First-principles data

At the OFR2 level, a sheet of ZrP2O6F2 in P-3m1 (1 layer) shows a computed direct gap E_g,dir of 4.354 eV.

At the r2SCAN+D3(BJ) level, the ScSbTe (100) surface in #139 (4.1 Å thick) shows a computed direct gap E_g,dir of 0.975 eV.

At the HISS level, the (11-20) surface of Cd2Zn2S3Se in R3m (4.0 Å film) shows a computed direct gap E_g,dir of 3.681 eV.

According to hybrid DFT (HSE06), the CdHg2Te3 (010) surface in #9 (6.9 Å thick) has a computed direct gap E_g,dir of 1.618 eV.

According to hybrid DFT (HSE06), MgB2C2 in #58 has a computed direct gap E_g,dir of 2.604 eV.

At the HISS level, the (101) surface of Hg2SiTe4 in I-42m (16.7 Å film) shows a computed direct gap E_g,dir of 2.070 eV.

According to DFT (PBEsol), the Fr2PdH6 (110) surface in #225 (6.4 Å thick) has a computed direct gap E_g,dir of 3.614 eV.

According to HISS, the KNa2Sb (110) surface in #225 (8.2 Å thick) has a computed direct gap E_g,dir of 0.869 eV. As measured, KNa2Sb (cubic, Fm-3m) has a band gap of 1.0 eV (p-type photocathode).

At the HSEsol level, a two-dimensional (2D) nanosheet of Hf2ZrS4Se2 in #5 (number of layers: 1) shows a computed direct gap E_g,dir of 2.350 eV.

According to DFT (r2SCAN), the Cs2HfCl4Br2 (100) surface in #12 (6.4 Å thick) has a computed direct gap E_g,dir of 4.191 eV.

At the DFT (PBEsol) level, the KSnF3 (10-11) surface in #148 (16.0 Å thick) shows a computed direct gap E_g,dir of 3.584 eV.

At the HISS level, the MgZn3SeTe3 (010) surface in #8 (6.4 Å thick) shows a computed direct gap E_g,dir of 3.342 eV.